[r²SCAN] Ba2MgAl2As4 [C2/m]: mean distance from the Mg site to its 10 nearest neighbours = 3.118 Å